Simulation summary

[HSE06+D3(BJ)] cinnabar (HgS) (P3₂21, trigonal), Sn incorporated on the S sublattice (SnS), 1 in every 12 substituted: calculated widest gap near the Fermi level = 0.778 eV, calculated gap between filled and empty levels = 0.778 eV; vs experimental value: undoped HgS (hexagonal, P3121): band gap = 2.0 eV (300 K)
[WC] cubic cesium scandium silver fluoride Cs₂ScAgF₆ (Fm3̄m, cubic), neutral interstitial Ag (Agᵢ), 40-atom supercell, referenced to the pure elements (remark: doubtful: it includes the strain energy of another functional's geometry): defect formation energy = 4.2 eV
[r2SCAN+SOC] triclinic tantalum titanium vanadium carbide Ta₃Ti₂VC₆ (P1̄, triclinic), Mo incorporated on the Ta sublattice (Mo_Ta) (site 2 of 2), 1 in every 6 substituted: density of states within about 0.4 eV of the Fermi level = 0.350 states/eV per atom
[PBEsol] monoclinic Cd₃Zn₂SeTe₂S₂ (Pm, monoclinic): density = 5.402 g/cm³, mean distance to the nearest neighbour = 2.507 Å, lattice constant a = 7.281 Å, lattice constant b = 4.227 Å, lattice constant c = 17.46 Å, β of the conventional cell = 97.67 °
[PBEsol] hcp Fe (P6₃/mmc, hexagonal), substitutional Nb (NbFe), 1 in every 36 substituted (remark: doubtful: it relaxed to a cell whose proportions differ from the given one's by over 8%): substitution energy = 0.8 eV
[r2SCAN] rhombohedral potassium titanium sulfide KTiS₂ (R3m, rhombohedral), (112̄0) surface, 7.1 Å thick: electron affinity = 1.8 eV
[HSE06] BiInO3 (R3c), (11-20) surface, 8.8 Å film: ionization energy = 6.8 eV
[r2SCAN-L] tetragonal calcium copper nitride Ca₂CuN₂ (I4/mmm, tetragonal): density of states within about 0.4 eV of the Fermi level = 0.618 states/eV per atom
[HSE06] monoclinic cesium iron oxide Cs₆Fe₂O₅ (Cm, monoclinic), K incorporated on the Cs sublattice (KCs) (18-fold site), 1 in every 12 substituted: calculated widest gap near the Fermi level = 2.617 eV, calculated gap between filled and empty levels = 2.617 eV, net spin moment of the cell = 0.000 μB, largest spin moment on one atom = 3.399 μB
[LDA] In2Al2AsSb3 (P3m1), (11-20) surface, 4.4 Å film: calculated smallest direct gap = 1.625 eV
[r2SCAN] tetragonal Y-Pt-Zn compound YPt₂Zn (P4/mmm, tetragonal), neutral Pt vacancy (VPt), cell size N_atoms = 32: mean outward shift of the defect site's first shell of neighbours = -0.038 Å, largest shift of a host atom = 0.231 Å
[HSE06] tetragonal Ru-Co-Ni-Al compound Ru₂CoNi₂Al₅ (P4mm, tetragonal), (110) surface, 8.3 Å thick (remark: doubtful: it includes the strain energy of another functional's geometry): surface energy = 2.2 J/m2